{"formula": "monoclinic zirconium(IV) oxide", "sg": "P21/c", "case": "Ge–F defect pair (Ge_Zr–F_i), charge 0, spin 1/2, about C1 symmetry, nucleus: Zr with 8 O at 2.05 to 2.38 Å, 2.23 Å from the atom with the most spin", "xc": "HSE06", "remark": "a lower, rearranged state exists; the isotropic part lacks core polarization", "⁹¹Zr dipolar hyperfine term T (A∥ = a_iso + 2T) [MHz]": 0.41}
{"formula": "hafnium zirconate", "sg": "Pc", "case": "Al–Al defect pair (Al_Hf–Al_Hf), polar orthorhombic phase, Hf and Zr in alternate (001) planes, charge -1, spin 1/2, about C1 symmetry, nucleus: Zr with 7 O at 2.05 to 2.35 Å, 3.52 Å from the atom with the most spin", "xc": "r2SCAN on HSE06 geometries", "remark": "this charge is never the stable one; the isotropic part lacks core polarization; in a test radical the isotropic part was over 25% off the all-electron value", "⁹¹Zr dipolar hyperfine term T (A∥ = a_iso + 2T) [MHz]": -0.38}